Calculated properties

AuSbSn3 (P21/c, No. 14) by GGA-PBEsol -> atomic volume 26.7 Å^3/atom
IrIn2O6 (Pnnm) by MACE-MPA-0 (machine-learned potential) -> atomic volume 13.8 Å^3/atom
NbSbTi2 (P4/mmm, No. 123) by GGA-PBEsol -> atomic volume 17.6 Å^3/atom
C2OSZr8 (C2/m, No. 12) by MS-B86bl -> atomic volume 17.8 Å^3/atom